DFT results

crystal; symmetry; case; method; Seebeck coefficient at 600 K (doping 1e+18 per cm³) [μV/K]; Seebeck coefficient at 600 K (doping 1e+19 per cm³) [μV/K]; Seebeck coefficient at 600 K (doping 1e+20 per cm³) [μV/K]; Seebeck coefficient at 600 K (doping 1e+21 per cm³) [μV/K]
NaTaN₂; R3̄m; holes; r2SCAN + SOC; 606; 410; 228; 121